Calculated properties

SiC (carborundum) [F-43m], Pb substituting for Si at the (111) coherent twin boundary, rotation-type twin, total supercell charge 0 by PBEsol on r2SCAN geometries (remark: not checked against measurements) => segregation energy (on the site nearest the fault plane, negative if bound) -0.045 eV
Ge (germanium) [Fd-3m], substitutional Tl on the Ge site at the (111) intrinsic stacking fault, net charge -1 e by HSE06 on r2SCAN geometries (VASP) (remark: not checked against measurements) => segregation energy (on the site nearest the fault plane, negative if bound) -0.034 eV
Pt (platinum) [Fm-3m], substitutional Fe on the Pt site at the (111) intrinsic stacking fault by RPBE on r2SCAN geometries (remark: not checked against measurements) => segregation energy (on the site nearest the fault plane, negative if bound) 0.011 eV, segregation energy (on the lowest site near the fault, negative if bound) -0.028 eV
Al [Fm-3m], Sb on Al's site at the coherent twin boundary on (111) by RPBE on rescaled r2SCAN geometries (VASP) (remark: not checked against measurements) => segregation energy (on the site nearest the fault plane, negative if bound) -0.103 eV
RuAl (ruthenium monoaluminide) [Pm-3m], Al occupying the Ru site at the (110) glide plane, sheared to the top of the [001] slip barrier, by PBEsol on r2SCAN geometries (remark: not checked against measurements; the straight path's top, though a path that relaxes sideways is lower) => segregation energy (on the site nearest the fault plane, negative if bound) 0.056 eV, segregation energy (on the lowest site near the fault, negative if bound) -0.017 eV
Ti (titanium) [P6₃/mmc], scandium on a titanium site at an I2-type (0001) stacking fault by r2SCAN (remark: not checked against measurements) => segregation energy (on the site nearest the fault plane, negative if bound) 0.055 eV, segregation energy (on the lowest site near the fault, negative if bound) 0.003 eV
Cu substituting for one Sc atom at a depth of 2.6 Å in Sc-terminated ScSi(010), axes c < a < b by RPBE on rescaled rev-vdW-DF2 geometries (remark: the same calculation in rev-vdW-DF2 missed its lab check on pure metals; reference state: run without spin, though it may be magnetic) => segregation energy (from the like site 4.8 Å deep, negative if this site is favored) -0.03 eV
Ru (elemental ruthenium) [Fm-3m], Ti substituting for Ru at the (111) coherent twin boundary by RPBE on r2SCAN geometries (remark: not checked against measurements) => segregation energy (on the site nearest the fault plane, negative if bound) 0.012 eV, segregation energy (on the lowest site near the fault, negative if bound) -0.070 eV
NiAl (nickel monoaluminide) [Pm-3m], Cu substituting for Al at the (112) antiphase boundary, R = 1/2[11-1] by PBEsol on r2SCAN geometries (remark: not checked against measurements) => segregation energy (on the site nearest the fault plane, negative if bound) -0.397 eV
As in place of one N atom 2.1 Å below the TiN(100) surface by r2SCAN+rVV10 on rescaled rev-vdW-DF2 geometries (remark: the same calculation in rev-vdW-DF2 missed its lab check on pure metals; reference state: run without spin, though it may be magnetic) => segregation energy (from the like site 4.3 Å deep, negative if this site is favored) -0.14 eV
AlN [P63mc], Tl on Al's site at the prismatic stacking fault on (11-20), with a shift of 1/2[1-101], charge 0 by HSE06 on r2SCAN geometries (remark: not checked against measurements) => segregation energy (on the site nearest the fault plane, negative if bound) -0.403 eV
ZnTe (zinc telluride) [F-43m], Cl substituting for Te at the (111) coherent twin boundary, rotation-type twin, total supercell charge +1 by PBEsol on r2SCAN geometries (remark: not checked against measurements) => segregation energy (on the site nearest the fault plane, negative if bound, from the side of the polar fault on which the guest's energy is lower) -0.014 eV
Cu (copper) [Fm-3m], Hf substituting for Cu at the unstable stacking fault for 1/2[1-10] slip on (110) by PBEsol on r2SCAN geometries (remark: not checked against measurements; the reference site may not be converged) => segregation energy (on the site nearest the fault plane, negative if bound) -0.231 eV, segregation energy (on the lowest site near the fault, negative if bound) -0.258 eV
Si [Fd-3m], interstitial H at the coherent twin boundary on (111), charge +1 by r2SCAN (VASP) (remark: not checked against measurements) => segregation energy (on the lowest site in the fault, negative if bound) -0.057 eV
InN (indium mononitride) [P6₃mc], In-site Mg at an IDB* on the (10-10) plane, net charge -1 e by HSE06 on r2SCAN geometries (remark: not checked against measurements) => segregation energy (on the site nearest the fault plane, negative if bound) -0.067 eV
Sn_Ta defect 3.3 Å beneath the Si-terminated (10-12) surface of TaSi₂ by BEEF-vdW on rescaled rev-vdW-DF2 geometries (remark: the same calculation in rev-vdW-DF2 missed its lab check on pure metals; metastable, as a structure with a displaced host atom lies lower; reference state: metastable, as a structure with a displaced host atom lies lower) => segregation energy (from the like site 4.2 Å deep, negative if this site is favored) -0.59 eV
GaP (gallium monophosphide) [F-43m], Mg substituting for Ga at the (110) antiphase boundary, after a lateral shift from the ideal structure, charge state -1 by HSE06 on r2SCAN geometries (VASP) (remark: not checked against measurements; the reference site may not be converged) => segregation energy (on the site nearest the fault plane, negative if bound) 0.629 eV, segregation energy (on the lowest site near the fault, negative if bound) -0.147 eV
InSb (indium monoantimonide) [F-43m], Na interstitial at the (111) intrinsic stacking fault, net charge +1 e by PBEsol on rescaled r2SCAN geometries (VASP) (remark: not checked against measurements; uncertain by about 0.005 eV from the potential step across the fault) => segregation energy (on the lowest site in the fault, negative if bound, from the side of the polar fault on which the guest's energy is lower) -0.216 eV
CdTe (cadmium(II) telluride) [F-43m], Zn substituting for Cd at the (111) coherent twin boundary, rotation-type twin, total supercell charge 0 by HSE06 on r2SCAN geometries (remark: not checked against measurements) => segregation energy (on the site nearest the fault plane, negative if bound) 0.008 eV, segregation energy (on the lowest site near the fault, negative if bound) 0.000 eV
BAs [F-43m], Al on B's site at the coherent twin boundary on (111), a rotation twin, charge 0 by HSE06 on r2SCAN geometries (VASP) (remark: not checked against measurements) => segregation energy (on the site nearest the fault plane, negative if bound) -0.074 eV
IrAl [Pm-3m], Cu substituting for Ir at the (110) antiphase boundary, 1/2[1-11] shift, after a sideways translation away from the ideal geometry by r2SCAN (remark: not checked against measurements; the reference site may not be converged) => segregation energy (on the site nearest the fault plane, negative if bound) -0.451 eV
TiSi₂ (titanium disilicide) [Fddd], substitutional Ta on the Ti site at a stacking fault on the (001) plane, fault vector 1/4[110], cell axes ordered b < a < c by r2SCAN (remark: not checked against measurements) => segregation energy (on the site nearest the fault plane, negative if bound) -0.057 eV
BN [F-43m], Tl on B's site at the coherent twin boundary on (111), a rotation twin, charge 0 by HSE06 on r2SCAN geometries (remark: not checked against measurements) => segregation energy (on the site nearest the fault plane, negative if bound) -0.257 eV, segregation energy (on the lowest site near the fault, negative if bound) -0.264 eV
Mo (molybdenum) [Im-3m], Al substituting for Mo at the (112) coherent twin boundary by r2SCAN (remark: not checked against measurements) => segregation energy (on the site nearest the fault plane, negative if bound) 0.037 eV, segregation energy (on the lowest site near the fault, negative if bound) -0.027 eV
substitutional Sb on the Si site 3.1 Å below the Ni-terminated δ-Ni₂Si(100) surface, unit cell with b < a < c by BEEF-vdW on rescaled rev-vdW-DF2 geometries (remark: the same calculation in rev-vdW-DF2 missed its lab check on pure metals) => segregation energy (from the like site 3.5 Å deep, negative if this site is favored) 0.00 eV
GaSb (gallium(III) antimonide) [F-43m], substitutional Sc on the Ga site at the (111) intrinsic stacking fault, net charge 0 e by PBEsol on r2SCAN geometries (remark: not checked against measurements) => segregation energy (on the site nearest the fault plane, negative if bound) -0.127 eV
Al3Sc [Pm-3m], Ge on Sc's site at the coherent twin boundary on (111), a mirror twin by RPBE on rescaled r2SCAN geometries (VASP) (remark: not checked against measurements; the reference site may not be converged) => segregation energy (on the site nearest the fault plane, negative if bound) -0.126 eV
Ir (iridium) [Fm-3m], Cu substituting for Ir at the unstable stacking fault for 1/6[11-2] slip on (111) by RPBE on r2SCAN geometries (remark: not checked against measurements) => segregation energy (on the site nearest the fault plane, negative if bound) -0.181 eV
single substitutional Al impurity in the surface plane of Rh(110) by rev-vdW-DF2 (remark: this method missed its lab check on pure metals; reference state: run without spin, though it may be magnetic) => segregation energy (from the like site 5.2 Å deep, negative if this site is favored) -0.49 eV
GaN [F-43m], O on N's site at the intrinsic stacking fault on (111), charge +1 by r2SCAN (remark: not checked against measurements) => segregation energy (on the site nearest the fault plane, negative if bound, from the side of the polar fault on which the guest's energy is lower) 0.100 eV, segregation energy (on the lowest site near the fault, negative if bound, from the side of the polar fault on which the guest's energy is lower) -0.003 eV
C substituting for one Si atom in the outermost atomic layer of Si-terminated NiSi₂(111), C does not stay on-site when relaxed by BEEF-vdW on rescaled rev-vdW-DF2 geometries (remark: the same calculation in rev-vdW-DF2 missed its lab check on pure metals; reference state: a whole plane shifted sideways, so it may depend on the slab's size) => segregation energy (from the like site 4.6 Å deep, negative if this site is favored) -0.59 eV
InP (indium monophosphide) [F-43m], Se substituting for P at the (110) antiphase boundary, after a lateral shift from the ideal structure, charge state +1 by r2SCAN (remark: not checked against measurements) => segregation energy (on the site nearest the fault plane, negative if bound) 0.582 eV, segregation energy (on the lowest site near the fault, negative if bound) -0.026 eV